First-principles data

Within PBEsol, diffusion of the interstitial N along the coincidence interface of B20 CoSi(001) with Ti-terminated TiN(111) (commensurate 6:15 interface supercell, rotated 0°, TiN strained 1.5%/-2.4%) (remark: the same calculation in r2SCAN missed its lab check; an idealized interface; not relaxed in its magnetic state; the interface was relaxed in a higher electronic state) is found to have a migration barrier (along [100]) of 1.49 eV, a migration barrier (along [010]) of 1.68 eV, a migration barrier in the easiest direction minus the bulk's of 0.51 eV and a migration barrier in the easiest direction minus the bulk's, plus the segregation energy of -3.20 eV.